Calculated properties

We ran GGA-PBEsol on InF3 (R-3c) (on the lattice of IrF3) (remark: doubtful) and found that its hole mass (harmonic mean over directions) is 1.943 m_e.
When CGe3Si3Zr (P3m1) is calculated with r²SCAN, the volume is 20 Å³/atom.